Within HSE06 on r2SCAN geometries, an In atom (bonded to 5 O at 2.08 to 2.21 Å) in low-density non-crystalline InGaZnO4 (mass density 5.24 g/cm³) (no defects, quench #4) (remark: such values missed their lab check, which had only other elements; a learned potential made the glass) is found to have a ¹¹⁵In NQCC (C_Q) of 306 MHz.